{"compound": "ordered Hf0.5Zr0.5O2", "space_group": "Pc", "system": "pair made of an Al-for-Hf substitution and a N-for-O substitution, polar orthorhombic phase, Hf and Zr in alternate (001) planes, charge -1, spin 1/2, on the O site with 2 Hf and 1 Zr at a mean 2.11 Å, about C1 symmetry, nucleus: N with 1 Al at 1.97 Å, 1 Hf at 2.23 Å and 1 Zr at 2.25 Å, part of the defect and with the most spin", "method": "PBEsol on HSE06 geometries", "remark": "this charge is never the stable one", "a_iso(¹⁴N) [MHz]": 18.0, "¹⁴N anisotropic hyperfine constant b (A∥ = a + 2b) [MHz]": 34.5, "e²Qq/h (¹⁴N) [MHz]": 5.36, "∫(ρ↑ − ρ↓) dV over the atom's Voronoi cell [electrons]": 0.795}
{"compound": "fcc metallic silver", "system": "v_Ag-mediated Ga_Ag diffusion, path: the lowest for long-range travel", "method": "RPBE", "migration barrier [eV]": 0.43}
{"compound": "antipolar orthorhombic (Pbca) HfO2 doped with 6.25 cat.% Ba, charge-compensated by oxygen vacancies on 3.12% of the O sites", "system": "Hf30Ba2O62 SQS supercell, one configuration, matched to the polar phase's (111) plane at +2% biaxial strain, own lowest-energy orientation", "method": "HSE06 on r²SCAN+rVV10 geometries", "remark": "not checked against measurements", "calculated Eg (counting any defect levels) [eV]": 5.68}
{"compound": "amorphous Ga-Zn oxide (Ga:Zn = 1:1)", "system": "O atom (neighbours Ga at 1.84 Å (which has 4 O), Zn at 1.97 Å (4 O), Zn at 2.02 Å (3 O), Zn at 2.18 Å (4 O); 2.63 Å from the defect) at an O vacancy holding one H (charge 0; as H on metal; the missing O was bonded to 1 Ga and 3 Zn; nearest metals Zn at 1.7 Å, Zn at 2.0 Å, Ga at 2.2 Å, Zn at 2.7 Å and Zn at 3.0 Å)", "method": "r2SCAN", "remark": "a learned potential made the glass; it may ionize in a larger cell; this form is never the stable one in HSE06", "s-projected atomic spin population (PAW sphere) [electrons]": 0.010, "atomic p spin population (PAW sphere) [electrons]": 0.040}
{"compound": "Mo(C6H6)2 on CO/Mo(110) at a precoverage of 9.1 CO/nm²", "system": "slab cell with a surface area of 1.75 nm²", "method": "rev-vdW-DF2", "remark": "this method missed its lab check on clean surfaces; the program warned about an electronic state", "binding energy to the surface (negative if bound) [eV]": -2.27, "ΔE_ads relative to the clean surface (positive = weaker adsorption) [eV]": -0.26}
{"compound": "amorphous ternary oxide containing gallium and zinc in a mole ratio of 1 to 5", "system": "O atom (bonded to 1 Ga and 3 Zn; 3.15 Å from the defect) at interstitial H (charge +1; as a hydroxyl; nearest metals Zn at 2.3 Å, Zn at 2.4 Å, Zn at 2.4 Å, Ga at 2.6 Å and Zn at 3.1 Å)", "method": "r2SCAN", "remark": "not checked against measurements; a learned potential made the glass; includes a lasting rearrangement of the glass; without the cell's charged background, about 0.2 eV higher per unit of positive charge; with the core hole its sign may differ", "ΔEB(O 1s, initial state) with respect to the pristine-film O average [eV]": -0.08, "initial-state ΔBE(O 1s) vs. the same atom without the defect [eV]": 0.03}
{"compound": "α-quartz SiO2", "space_group": "P3221", "system": "Ga on Si's site next to Ge on Si's site, charge 0, spin 1/2, about C1 symmetry, nucleus: Si with 4 O at 1.60 to 1.62 Å, 3.62 Å from the atom with the most spin", "method": "DD-PBE0 on HSE06 geometries", "remark": "HSE06, which gave the structure, may spread the hole too far", "∫(ρ↑ − ρ↓) dV over the atom's Voronoi cell [electrons]": 0.000}
{"compound": "amorphous ternary oxide containing indium and gallium in a mole ratio of 2 to 1", "system": "In atom (bonded to 5 O; to 6 O without the defect; 1.98 Å from the defect) at an O vacancy with one H 4.3 Å away (charge -1; as H on metal; the missing O was bonded to 2 In and 1 Ga; the metals nearest to the vacant site are In at 1.8 Å, In at 2.0 Å, In at 2.2 Å, In at 2.3 Å and In at 3.8 Å)", "method": "r2SCAN", "remark": "not checked against measurements; a learned potential made the glass; it may ionize in a larger cell; metals trap two of the electrons, and in HSE06 such forms are almost never as stable as charge +1; without the cell's charged background, about 0.2 eV higher per unit of positive charge; with the core hole its sign may differ", "ΔEB(In 1s, initial state) with respect to the pristine-film In average [eV]": 0.25, "initial-state ΔBE(In 1s) vs. the same atom without the defect [eV]": 0.35}
{"compound": "Ge on Hf's site near the interface of amorphous HfO2 on amorphous SiO2", "system": "0.1 Å into the amorphous HfO2 from interface 2, at a site bonded to 7 O", "method": "HSE06", "remark": "one site in one model; the glass itself may hold the carrier; includes a wider rearrangement of the stack; involves a charge at which the stack's own anions bond to each other; this method missed its lab check; includes rebonding", "mass-weighted displacement ΔQ between charge states +2 and 0 [amu^½ Å]": 16.2}
{"compound": "hydroxylated monoclinic HfO2(-111), with 2.3 terminal OH and 2.3 bridging OH per nm²", "system": "surface O atom (bonded to 2 Hf, and to C of the adsorbate; 0.9 Å below the adsorbate-free surface's top heavy atom) beside intact adsorbed CH2, coverage 0.76 per nm²", "method": "r²SCAN ΔSCF on r²SCAN+rVV10 geometries", "remark": "its lab check passed, but had no case like this; at best metastable, as a reacted form is lower; a bond of the surface opens", "binding energy Eb of the oxygen 1s level with respect to the vacuum level of the surface without adsorbates (calibrated to one measured line) [eV]": 536.41, "O 1s relative binding energy (substrate line set to zero) [eV]": 1.20, "initial-state contribution to the O 1s core-level shift relative to the substrate peak [eV]": 0.92, "screening component of the substrate-referenced oxygen 1s binding-energy shift [eV]": 0.28}
{"compound": "SiH3CH3 adsorbed on the Si-terminated Mo3Si(110) surface precovered with 8.9 Si atoms/nm²", "system": "slab cell with a surface area of 1.35 nm²", "method": "rev-vdW-DF2", "net charge of the adsorbed species by Bader analysis [e]": -0.03, "change in surface work function after adsorption [eV]": -0.04, "highest harmonic vibrational frequency of the adsorbate [cm^-1]": 3018}
{"compound": "substrate-free ZrO2 film 6 cation layers thick, cut parallel to the (001) plane of the monoclinic P21/c crystal", "system": "2×1 cell, bare, 2 Y on Zr sites and 1 O vacancy per 54 Å² cell, dopants in the middle layers", "method": "r²SCAN+rVV10", "remark": "not checked against measurements; the doped film is only metastable", "mean effective coordination number (ECoN) of Y": 6.7, "average length of the bonds formed by yttrium [angstrom]": 2.278, "average Bader charge of Y [e]": 2.25, "d_min(Y–Y) [angstrom]": 4.96, "shortest Y–vacancy distance d(Y–V_O) [angstrom]": 2.09, "bond-vector change averaged over bonds far from the dopants [angstrom]": 0.13}
{"compound": "vacancy-compensated Nd-doped ZrO2 (monoclinic, P21/c) with 6.25% Nd on cation sites and 1.56% vacancies on O sites", "system": "Zr30Nd2O63 SQS supercell, one configuration, matched to the polar phase's (001) plane at 0% biaxial strain, own lowest-energy orientation", "method": "r²SCAN+rVV10", "remark": "not checked against measurements", "mean static k value at fixed strain": 20.2, "ε⊥ at constant strain (long axis ∥ film normal, twofold axis in the film plane)": 17.0, "direction-averaged optical permittivity": 4.87, "smallest principal component of the clamped static dielectric tensor": 16.8, "median principal value of the static relative permittivity tensor, constant strain": 21.5, "greatest principal value of the static relative permittivity tensor at zero strain change": 22.3}
{"compound": "theta-aluminum(III) oxide", "space_group": "C2/m", "system": "pair made of a Mg-for-Al substitution and a Si-for-Al substitution, lowest-energy configuration for each charge state", "method": "HSE06", "remark": "not checked against measurements", "ΔE^f (q = 0, hydrostatic, ΔV/V0 = -1.5%) [meV]": 58, "ΔE^f (q = 0, hydrostatic, ΔV/V0 = +1.5%) [meV]": -60, "change in defect formation energy at -2% biaxial strain in the (001) plane for charge state 0 [meV]": 176, "change in defect formation energy at +2% biaxial strain in the (001) plane for charge state 0 [meV]": -187, "strain-induced shift in formation energy for charge state q = 0, uniaxial stress along [100], ε = -1% [meV]": 30, "strain-induced shift in formation energy for charge state q = 0, uniaxial stress along [100], ε = +1% [meV]": -31}
{"compound": "adsorbed magnesium cluster of 2 atoms on clean GaAs(110)", "system": "no chemical reaction with the support", "method": "rev-vdW-DF2", "remark": "the same calculation in r2SCAN+rVV10 missed its lab check", "energy change on going from the flat-lying to the heaped or upright form [eV]": 0.57}
{"compound": "Pt substituting for one Si atom in the outermost layer of the Mo/Si-terminated tetragonal MoSi2(110) surface", "method": "RPBE on rescaled rev-vdW-DF2 geometries", "remark": "the same calculation in rev-vdW-DF2 missed its lab check on pure metals", "Pt-for-Si substitution energy vs. solid platinum and silicon [eV]": -0.64, "segregation energy ΔE_seg referenced to a like site 4.5 Å beneath the surface (negative values favour this site) [eV]": -2.83}
{"compound": "wurtzite GaN", "space_group": "P63mc", "system": "F on N's site next to Sc on Ga's site, charge 0, atom: N with 3 Ga at 1.91 to 1.95 Å and 1 Sc at 2.09 Å, 2.1 Å from the defect", "method": "r²SCAN ΔSCF", "remark": "such values missed their lab check", "N 1s core-level binding energy shift from the defect-free crystal [eV]": -0.46, "initial-state component of the nitrogen 1s XPS chemical shift, referenced to the defect-free host [eV]": -0.46, "final-state term of the N 1s CLS (referenced to the defect-free bulk) [eV]": 0.00}
{"compound": "H-terminated Ge(001)-(2×1) except at the reaction site", "system": "reaction Si2H6(g) → SiH3* + SiH3* (dissociative adsorption; SiH3 goes to the Ge atom and SiH3 to the Sn atom) at neighbouring atoms of two dimers in one row (bare Ge and bare Sn), in-plane supercell area 2.56 nm²", "method": "transition-state theory on HSE06-D3(BJ)//r²SCAN+rVV10 with a ωB97M-V cluster correction", "remark": "r2SCAN+rVV10 missed its lab check on barriers; a lower path may exist", "log10 of the gas-surface reaction rate in s⁻¹ per free site at a reactant gas pressure of 1 Torr and 300 °C": -2.7, "log10 of the gas-surface reaction rate in s⁻¹ per free site at a reactant gas pressure of 1 Torr and 400 °C": -2.2, "log10 of the gas-surface reaction rate in s⁻¹ per free site at a reactant gas pressure of 1 Torr and 500 °C": -1.7, "log10 of the surface reaction rate constant in s⁻¹, starting from the adsorbed state, at 300 °C": 3.1, "log10 of the surface reaction rate constant in s⁻¹, starting from the adsorbed state, at 400 °C": 4.4, "log10 of the surface reaction rate constant in s⁻¹, starting from the adsorbed state, at 500 °C": 5.3}
{"compound": "B4 zinc monoxide", "system": "pair made of an Ag-for-Zn substitution and a Li interstitial defect, charge 0, Cs symmetry, local vibrational mode: the highest of 6", "method": "r2SCAN", "mode kinetic energy fraction on the defect Li": 0.72, "normalized kinetic energy distribution (KED) weight in the mode for a neighboring O atom 1.82 Å away from the defect's Li": 0.14, "normalized kinetic energy distribution (KED) weight in the mode for a neighboring O atom 1.83 Å away from the defect's Li": 0.12, "angle between the c axis and the displacement of the defect Li atom [°]": 90}
{"compound": "adsorbate-free Al (111) facet", "system": "surface Al atom (bonded to 9 Al, and to Si of the adsorbate; 0.2 Å above the adsorbate-free surface's top heavy atom) beside reacted SiHCl3 (split into Cl2HSi (on Al) and Cl (on Al)), coverage = 0.91/nm2", "method": "PBEsol ΔSCF on r²SCAN+rVV10 geometries", "remark": "its lab check passed, but had no case like this; other products may be lower", "Al 2p3/2 binding energy (referenced to the Fermi level, calibrated to one measured line) [eV]": 72.60, "Al 2p3/2 relative binding energy (substrate line set to zero) [eV]": -0.04}
{"compound": "Si–O bond rupture in SiH3-OH on reaction with HF in aqueous medium", "system": "explicit solvation by 3 further H2O, 1 mol dm⁻³ etchant, by an associative mechanism", "method": "DLPNO-CCSD(T)/CBS//B3LYP-D4 plus ωB97M-V/SMD solvation", "remark": "this method missed its lab check", "Gibbs free energy of the second intermediate (adduct) relative to the separated reactants at 25 °C [kJ mol⁻¹]": 6.2}
{"compound": "gaseous SnI3", "system": "name: tin triiodide", "method": "binary-encounter-Bethe (BEB) theory on G0W0 levels//ωB97X-D3(BJ)", "remark": "not checked against measurements", "total electron-impact ionization cross section at 10 eV [Å²]": 0.309, "total electron-impact ionization cross section at 12 eV [Å²]": 2.83, "total electron-impact ionization cross section at 15 eV [Å²]": 7.25, "total electron-impact ionization cross section at 20 eV [Å²]": 12.7, "total electron-impact ionization cross section at 30 eV [Å²]": 18.6, "total electron-impact ionization cross section at 50 eV [Å²]": 21.2}
{"compound": "interstitial hydrogen near the HfO2/Ge(001) heterointerface", "system": "5.3 Å into the Ge from interface 2, the lower (001) face of Ge against HfO2, bonded to 2 Ge at charge +1, bonded to 1 Ge at charge -1, Fermi level at the VBM of Ge, against H2 molecules", "method": "HISS", "remark": "one site in one model; not checked against measurements", "defect formation energy in charge state 0 [eV]": 1.72, "defect formation energy in charge state -1 [eV]": 2.23}
{"compound": "Zn 4-atom cluster supported on TiN(111) with a complete O layer occupying the next layer of N sites", "system": "no chemical reaction with the support", "method": "RPBE", "remark": "the same calculation in r2SCAN+rVV10 missed its lab check; a larger cell may hold a lower, longer shape; an idealized termination", "energy change on going from the flat-lying to the heaped or upright form [eV]": 0.51}
{"compound": "the reaction SiH4* → SiH3* + H* on Si-terminated NbSi2(10-12) precovered with 16.9 Nb per nm²", "system": "1.53 nm² cell", "method": "harmonic transition-state theory on optB88-vdW//rev-vdW-DF2", "remark": "the same calculation in rev-vdW-DF2 missed its lab check on clean surfaces' barriers; the surface itself rearranges; the layer rearranges into a lower form than its reference; an adsorbed state may be short-lived; it may split as it lands; counts from the reactant's rearranged layer; the layer is metastable", "base-10 logarithm of the forward reaction rate constant in s⁻¹ at 200 °C": 12.9, "base-10 logarithm of the forward reaction rate constant in s⁻¹ at 300 °C": 12.9, "base-10 logarithm of the forward reaction rate constant in s⁻¹ at 400 °C": 12.9}
{"compound": "Rh(CO)2* → Rh(CO)* + CO* on Rh(100)", "method": "RPBE//rev-vdW-DF2", "remark": "this method puts whole depositions too far uphill", "ΔE_rxn (species adsorbed separately) [eV]": 0.23}
{"compound": "monoclinic zirconium(IV) oxide", "space_group": "P2_1/c", "system": "pair made of a N-for-O substitution and a N-for-O substitution, charge +3, spin 1/2, on the O site with 3 Zr at a mean 2.09 Å and the O site with 3 Zr at a mean 2.09 Å, about C1 symmetry, nucleus: Zr with 5 O at 2.01 to 2.13 Å and 2 N at 2.30 to 2.36 Å, 2.3 Å from the atom with the most spin", "method": "r²SCAN on HSE06 geometries", "⁹¹Zr nuclear quadrupole coupling constant (NQCC) [MHz]": 53.3, "∫(ρ↑ − ρ↓) dV over the atom's Voronoi cell [electrons]": 0.081}
{"compound": "SiH3CH3* splitting into CH3* and SiH3* on the (111) facet of C54-TiSi2, Si-terminated, with 4.4 CH3CH(CH3)O per nm² preadsorbed", "system": "slab cell with a surface area of 1.36 nm²", "method": "optB88-vdW//rev-vdW-DF2", "remark": "the same calculation in rev-vdW-DF2 missed its lab check on clean surfaces' barriers; the layer has a lower arrangement that the search missed; the surface itself rearranges; counts from the reactant's rearranged layer; the top may be too high, as its layer is in a higher form than the reactant's; the search may have missed a lower arrangement of the layer", "apparent activation energy relative to the gas-phase reactant [eV]": 1.75}
{"compound": "gaseous CBr3I", "system": "name: tribromoiodomethane", "method": "binary-encounter-Bethe (BEB) theory on G0W0 levels//ωB97X-D3(BJ)", "remark": "this method missed its lab check", "maximum total electron-impact ionization cross section [Å²]": 20.1}
{"compound": "H interstitial in an amorphous In-W mixed oxide (In:W = 14:1 by moles of metal)", "system": "average over samples", "method": "HISS + transition-state theory with r²SCAN prefactors", "remark": "a learned potential made the glass; the activation energy is too high, to judge by measurements on In-Ga-Zn oxides", "lg(D / cm² s⁻¹) at 100 °C for q = +1": -19.6, "lg(D / cm² s⁻¹) at 200 °C for q = +1": -15.8, "lg(D / cm² s⁻¹) at 300 °C for q = +1": -13.3, "lg(D / cm² s⁻¹) at 400 °C for q = +1": -11.5}
{"compound": "Si3Ge (P-4m2) with Se on 6.25% of the Ge sites (7.5×10²⁰ cm⁻³)", "system": "ordered alloy, periodic array of neutral dopants, at the undoped r2SCAN lattice, no spin-orbit coupling", "method": "LAK on r²SCAN geometries", "remark": "not checked against measurements; its carriers are neither clearly free nor bound; the conduction band edge is ill-defined", "conduction band edge shift ΔEc on doping (lowest split level) [eV]": -0.387, "CB-edge spectral weight in the lowest split level [%]": 67, "doping-induced shift of the second-lowest level of the split conduction band edge [eV]": 0.218, "spectral weight carried by the second-lowest level arising from the conduction-band-edge splitting [%]": 23}
{"compound": "Pt(111) (clean surface)", "system": "ordered monolayer of the thiol C2H6S (R-SH → RS* + ½ H2, R = ethyl), molecules packed at 3.75 per nm², 1 to a cell", "method": "rev-vdW-DF2", "remark": "not checked against measurements", "per-molecule reaction energy ΔEr (from the uncoated surface and gaseous reactant, ΔEr < 0 favorable) [eV]": -1.65, "reaction energy per unit area relative to the uncoated surface and gas-phase molecules (negative = favorable) [eV/nm²]": -6.2, "work function of the surface without the monolayer [eV]": 5.97}